DFT results

crystal, symmetry, method, result
CaNi12, I4/mmm, r²SCAN, magnetic polarization J 0.60 T; DOS spin polarization at EF -74 %
RbMn(PO4)2, P-1, r2SCAN+U, effective mass of electrons at an angle of 23° to [1−11] 1.6 m₀; effective mass of electrons at an angle of 16° to [11−1] 2.7 m₀; effective mass of electrons (29° from the normal to the a–c plane) 31 m₀